Relaxed structures from a DFT study of the reaction Si3H8* → SiH3SiH2SiH2* + H* on Si-terminated Mo3Si(110) precovered with 3.7 N(CH3)2 per nm²

They can include metastable forms and reference structures, such as a clean host or a free molecule. Learned potentials proposed many of the starting structures, and made any amorphous part.

A slab (C10H30Mo48N5Si24), relaxed in rev-vdW-DF2 with the first 32 atoms held:
117
Lattice="11.9807 0 0 -3.9936 11.2955 0 0 0 25" pbc="T T F"
Si 5.99 0 6
Si 9.984 1.412 6
Si 1.997 2.824 6
Si 5.99 4.236 6
Si -1.997 5.648 6
Si 1.997 7.06 6
Si 5.99 8.472 6
Si -1.997 9.884 6
Mo 0.499 0.706 6.865
Mo 3.494 0.706 6.865
Mo -0.499 3.53 6.865
Mo 8.486 3.53 6.865
Mo 4.493 6.354 6.865
Mo 7.488 6.354 6.865
Mo 0.499 9.178 6.865
Mo 3.494 9.178 6.865
Mo 7.987 0.706 7.729
Mo 5.99 2.118 7.729
Mo 3.994 3.53 7.729
Mo 1.997 4.942 7.729
Mo 0 6.354 7.729
Mo -1.997 7.766 7.729
Mo 7.987 9.178 7.729
Mo 5.99 10.589 7.729
Mo 1.498 2.118 8.594
Mo 10.483 2.118 8.594
Mo 6.489 4.942 8.594
Mo 9.485 4.942 8.594
Mo 2.496 7.766 8.594
Mo 5.491 7.766 8.594
Mo -1.498 10.589 8.594
Mo 1.498 10.589 8.594
Si -0.001 0.01 9.442
Si 3.981 1.396 9.434
Si 7.993 2.84 9.434
Si 4.008 5.66 9.437
Si 7.979 7.051 9.439
Si 0.009 8.474 9.442
Si 3.985 9.885 9.45
Si 0.005 4.228 9.451
Mo 9.434 0.657 10.336
Mo 6.539 0.795 10.308
Mo 5.424 3.441 10.311
Mo 2.561 3.61 10.309
Mo 1.464 6.288 10.337
Mo -1.46 6.41 10.322
Mo -2.54 9.12 10.315
Mo 6.524 9.233 10.321
Mo 2.004 0.704 11.147
Mo 7.992 4.931 11.139
Mo 5.98 6.359 11.149
Mo -0.007 10.594 11.147
Mo -0.009 2.124 11.158
Mo 9.984 3.535 11.157
Mo 3.994 7.763 11.161
Mo 2.005 9.173 11.151
Mo 8.446 7.712 12.005
Mo -0.476 7.815 12.011
Mo 4.477 10.545 12.046
Mo 7.524 10.635 12.006
Mo 4.448 2.05 12.11
Mo 7.537 2.166 12.073
Mo 0.463 4.914 12.053
Mo 3.532 5.007 12.082
Si 6.041 0.056 12.678
Si 2.047 2.894 12.674
Si 5.951 4.167 12.658
Si -1.975 5.681 12.836
Si 1.968 7.057 12.843
Si 6.031 8.488 12.839
Si -2.053 9.816 12.849
Si 9.999 1.377 12.854
H 3.474 8.959 14.438
H -0.068 2.808 14.469
H 8.703 3.629 14.456
N 9.593 5.53 14.545
H 5.358 6.186 14.483
N -1.76 10.227 14.542
N 10.209 1.583 14.6
N 2.112 7.358 14.577
N 6.158 8.13 14.566
H 0.586 0.224 14.671
H -0.018 9.064 14.667
H 7.581 4.924 14.92
H 2.146 0.998 15.047
C 8.623 4.566 15.026
H 6.933 10.039 14.978
H 0.227 10.79 15.043
H 8.633 0.267 15.073
H 0.974 5.661 15.083
H -1.376 7.295 15.059
C 2.74 8.539 15.142
C 1.561 0.055 15.152
C -0.79 2.455 15.219
C 5.703 6.921 15.223
C -0.484 9.938 15.151
H 2.006 9.333 15.377
C -2.1 6.593 15.493
C 6.635 9.124 15.509
C 9.289 1.003 15.564
C 1.514 6.486 15.573
H 10.727 3.342 15.683
H 6.517 6.472 15.819
H 8.975 7.172 15.756
H 4.871 7.128 15.92
H 8.644 1.774 16.03
H -0.24 1.914 16.012
H 8.799 4.35 16.095
H 3.259 8.286 16.082
H 7.51 8.752 16.076
H 2.288 6.051 16.234
H 0.798 7.038 16.211
H 5.845 9.385 16.241
H -0.602 9.728 16.232
H -2.595 11.168 16.232
H 9.844 0.499 16.375
H -1.677 6.175 16.426
